Computed values

When CaCoGa2Al4 intermetallic [P4/mmm] is calculated with r2SCAN meta-GGA, the shear modulus is 55 GPa and the Young's modulus is 136 GPa.
We ran r2SCAN meta-GGA on ZnBi2 intermetallic [P41212] and found that its shear modulus is 16 GPa and its Young's modulus is 41 GPa.
We ran r2SCAN+U on MnFeO3 (manganese iron oxide) [P-1] and found that its shear modulus is 85 GPa and its Young's modulus is 222 GPa.
When V3MoN4 (vanadium molybdenum nitride) [P-6m2] is calculated with r2SCAN meta-GGA, the shear modulus is 269 GPa and the Young's modulus is 646 GPa.
When LaBiTeO6 [P212121] is calculated with r2SCAN meta-GGA, the shear modulus is 39.2 GPa and the Young's modulus is 101 GPa.
We ran r2SCAN meta-GGA on ZnAl2SiN4 [P-42m] and found that its shear modulus is 130 GPa and its Young's modulus is 324 GPa.
We ran r2SCAN meta-GGA on TiO2 [Pmmn] and found that its shear modulus is 51 GPa and its Young's modulus is 123 GPa. As measured, TiO2 (phase not stated) has a shear modulus of 111 GPa and a Young's modulus of 290 GPa (ceramic).
We ran r2SCAN meta-GGA on FeCo2Si6 (iron cobalt silicide) [P-3m1] and found that its shear modulus is 65 GPa and its Young's modulus is 173 GPa.
When BeGaAsTe [Pmn21] is calculated with r2SCAN+rVV10, the shear modulus is 33 GPa and the Young's modulus is 76 GPa.
We ran r2SCAN meta-GGA on AgAuGeSe3 [Cc] and found that its shear modulus is 13 GPa and its Young's modulus is 32 GPa.
When Mg3Ta3W2Au4 intermetallic [P4mm] is calculated with r2SCAN meta-GGA, the shear modulus is 58 GPa and the Young's modulus is 152 GPa.
We ran r2SCAN+rVV10 on Cu2Be13Te14 (copper beryllium telluride) [R3m] and found that its shear modulus is 39 GPa and its Young's modulus is 97 GPa.
We ran r2SCAN meta-GGA on LiB2C2 [Pnnm] and found that its shear modulus is 68 GPa and its Young's modulus is 170 GPa.
We ran r2SCAN meta-GGA on CrB-type YGe [Cmcm] and found that its shear modulus is 60 GPa and its Young's modulus is 145 GPa.
We ran r2SCAN meta-GGA on Ca3HgO4 (calcium mercury oxide) [R-3] and found that its shear modulus is 37 GPa and its Young's modulus is 102 GPa.
We ran r2SCAN meta-GGA on cadmium thioaluminate [Pc] and found that its shear modulus is 23 GPa and its Young's modulus is 57 GPa.
We ran r2SCAN+rVV10 on InSn intermetallic [P4/mmm] and found that its shear modulus is 7 GPa and its Young's modulus is 20 GPa.
We ran r2SCAN+rVV10 on MgCdZnAs2 [I41/acd] and found that its shear modulus is 25 GPa and its Young's modulus is 67 GPa.
We ran r2SCAN meta-GGA on PdPtCd2 intermetallic [P4/mmm] and found that its shear modulus is 51 GPa and its Young's modulus is 138 GPa.
When Al2VO4 [Imma] is calculated with r2SCAN+U, the shear modulus is 111 GPa and the Young's modulus is 285 GPa.
We ran r2SCAN meta-GGA on calcium indate [Fd-3m] and found that its shear modulus is 41 GPa and its Young's modulus is 112 GPa.
When Cs2Ba3O (cesium barium oxide) [Pmmn] is calculated with r2SCAN meta-GGA, the shear modulus is 2 GPa and the Young's modulus is 5 GPa.
When InBO2 [P41] is calculated with r2SCAN meta-GGA, the shear modulus is 14 GPa and the Young's modulus is 36 GPa.
We ran r2SCAN meta-GGA on Sc4ZrP5 (scandium zirconium phosphide) [P63/mmc] and found that its shear modulus is 73 GPa and its Young's modulus is 179 GPa.
We ran r2SCAN+U on Bi2MnTiO6 [P21] and found that its shear modulus is 34 GPa and its Young's modulus is 87 GPa.
We ran r2SCAN meta-GGA on AlSF [I-4m2] and found that its shear modulus is 54 GPa and its Young's modulus is 138 GPa.
We ran r2SCAN meta-GGA on Mn2Al2HfON4 [R-3m] and found that its shear modulus is 86 GPa and its Young's modulus is 224 GPa.
When Mo4BS8Br3 [P-6] is calculated with r2SCAN+D3, the shear modulus is 19 GPa and the Young's modulus is 48 GPa.
We ran r2SCAN+U on LaTiSbO6 [P6322] and found that its shear modulus is 50 GPa and its Young's modulus is 134 GPa.
We ran r2SCAN meta-GGA on AlZr6N8 (aluminum zirconium nitride) [P3m1] and found that its shear modulus is 105 GPa and its Young's modulus is 268 GPa.
We ran r2SCAN meta-GGA on TiVCrAl [F-43m] and found that its shear modulus is 87 GPa and its Young's modulus is 210 GPa.
We ran r2SCAN meta-GGA on UTe7O24 [R-3] and found that its shear modulus is 96 GPa and its Young's modulus is 216 GPa.